- Mg4Li3Ge (R-3m): DFT-HSE06 (remark: doubtful: it includes the strain energy of another functional's geometry) formation energy from the elements -0.11 eV per atom
- Ba2Ni2Pd2Sb3 (I-4m2), on the lattice of Ba2Pt2Pd2Sb3: DFT-r2SCAN B_0 57 GPa